Simulation summary

r2SCAN run on Ti3AlN (space group Cmcm), (011) slab finished: surface energy per unit area = 2.2 J/m2
r2SCAN run on triclinic BiNbO4, (001) slab finished: surface energy per unit area = 0.6 J/m2
r2SCAN run on Fe3Al2Si4 (space group Cmcm), (150) surface, no spin finished: surface energy per unit area = 2.0 J/m2
r2SCAN run on PbLaO (space group P4/nmm), (102) surface finished: surface energy per unit area = 0.7 J/m2